Task: estimate the r2SCAN result for Ti2RhPd (P4/mmm).
Answer: shortest Ti–Rh bond length 2.68 Å and shortest Ti–Pd bond length 2.80 Å

Q: What does r²SCAN+U give for InWO2 (C2/m, No. 12)?
A: The electron occupation of the 5s subshell per indium atom is 1.0, the occupied In 5s band center relative to the Fermi level is -5.33 eV, the electron occupation of the 5p subshell per indium atom is 1.4, the occupied In 5p band center relative to the Fermi level is -3.66 eV, the electron occupation of the 5d subshell per tungsten atom is 4.0 and the occupied W 5d band center relative to the Fermi level is -3.23 eV.

Q: What does r2SCAN give for Mn2Te3 (P2_1/m, No. 11)?
A: The density of states at the Fermi energy including spin-orbit interaction is 0.44 per eV per atom.

Task: estimate the r2SCAN result for Ca2IrZn6 (P-3m1).
Answer: ε2^inter(0.5 eV) 96, ε2^inter(0.75 eV) 67, ε2^inter(1 eV) 43, ε2^inter(1.25 eV) 33, ε2^inter(1.5 eV) 28 and ε2^inter(2 eV) 18

Q: What does r²SCAN+rVV10 give for Mn2VSe6 (C2/m)?
A: The mean atomic volume is 21.4 Å^3/atom.

Task: estimate the r²SCAN shifted to the HSE06 gap result for strontium carbonate (P2_1/m, No. 11).
Answer: direct absorption onset at α = 1 μm⁻¹ 7.52 eV, theoretical absorption onset relative to the band gap 1.00 eV, direct absorption onset at α = 10 μm⁻¹ 8.22 eV, direct contribution to the absorption coefficient at 589 nm 0.00 per μm and photovoltaic efficiency limit of a 0.5 μm film from direct optical transitions 0.0 %

Task: estimate the r²SCAN+rVV10 result for K5OIBr2 (Immm).
Answer: me* 0.40 m₀

Q: What does r²SCAN+U+rVV10 give for TiI2Cl (Amm2, No. 38)?
A: The hole effective mass along the a axis is 1.3 m₀, the hole effective mass along c is 25 m₀ and the b-axis hole effective mass is 25 m₀.